Computed values

Calculations on monoclinic ordered Mg2Cd0.5Zn0.5As2 in Pm, monoclinic ((100) in-plane biaxial strain of -1.5%) with DFT (PBEsol) yield a calculated lowest direct band-gap energy E_dir of 0.428 eV.